formula	space group	system	method	remark	¹²C→¹³C isotope shift of the harmonic frequency for the defect's C atom [cm^-1]
β-gallia	C2/m	C interstitial defect, charge 0, at a 3-fold site of O, C1 symmetry, local vibrational mode: the 2nd highest of 2, an asymmetric Ga-C-Ga stretch	r2SCAN	its lab check passed, but had no case like this	-31.4